Simulation summary

| formula | case | method | remark | Bader charge of Zn (ground state) [e] | Bader charge of Zn (with the core hole, counting its charge) [e] |
|---|---|---|---|---|---|
| fluorinated wurtzite ZnO(10-10), with 11.9 F per nm² | surface Zn atom (bonded to 3 O, and to Cl of the adsorbate; 2.6 Å below the adsorbate-free surface's top heavy atom) beside reacted MoO2Cl2 (split into ClMoO2 (on F, O and Zn) and Cl (on Zn)), adsorbed at an areal density of 0.75/nm² | r²SCAN on r²SCAN+rVV10 geometries | the surface is metastable, as it has a lower form; other products may be lower | 1.25 | 1.82 |
| clean surface of InGaZnO₄ in the amorphous phase | surface Zn atom (bonded to 4 O; 1.7 Å below the adsorbate-free surface's top heavy atom) beside reacted ZnMe2 (split into CH3Zn (on O) and CH3 (on In)), adsorbed at an areal density of 0.86/nm² | r²SCAN on r²SCAN+rVV10 geometries | one small patch, and a learned potential made the glass; other products may be lower | 1.29 | 1.87 |